{"formula": "bixbyite In2O3", "case": "nickel substitutional on indium, ground-state structure at each charge state q", "xc": "hybrid DFT (HSE06)", "remark": "the supercell may bias an open shell's anisotropy; not checked against measurements", "change in defect formation energy at -1.5% volumetric strain under hydrostatic deformation, charge state 0 [meV]": -160, "change in defect formation energy at +1.5% volumetric strain under hydrostatic deformation, charge state 0 [meV]": 149, "formation energy relative to the unstrained crystal at -2% biaxial strain in the (001) plane, most stable orientation, defect charge 0 [meV]": -257, "formation energy relative to the unstrained crystal at +2% biaxial strain in the (001) plane, most stable orientation, defect charge 0 [meV]": 129, "formation enthalpy change of the defect in charge state 0 with uniaxial loading along [110] to -1% strain, preferred orientation [meV]": -79, "formation enthalpy change of the defect in charge state 0 with uniaxial loading along [110] to +1% strain, preferred orientation [meV]": 1}